Formula	Space group	Case	Method	Remark	CBM depth below vacuum [eV]	expt.
(100)-oriented Ag1 I1 O4 surface	No. 121	5.2 Å thick layer	GGA-PBEsol	-	6.01	-
chalcopyrite CuGaSe2	I-42d	(110) surface, 7.8 Å film	DFT-LDA	-	4.23	CuGaSe2 (I-42d): electron affinity = 4 eV
(100)-oriented beta-NaFeO2-type ZnGeN$_{2}$ surface	-	5.4 Å thick layer	GGA-PBEsol	-	4.25	-
(100)-oriented Bi1 K1 Mg1 surface	No. 129	9.7 Å thick layer	r²SCAN	-	2.63	-
Sb1 Sc1 Se1 Te2	No. 160	sheet, 2-layer	optB88-vdW	doubtful	5.78	-
Pt3Se2Te4	Cm	(010) surface, 4.0 Å film	GGA-PBE	-	4.28	-
(11$\bar{2}$0)-oriented Al1 Ga1 P1 Sb1 surface	No. 160	4.1 Å thick layer	GGA-PBE	-	3.68	-
(10$\bar{1}$0)-oriented wurtzite AlP surface	-	16.8 Å thick layer	GGA-PBE	-	3.86	-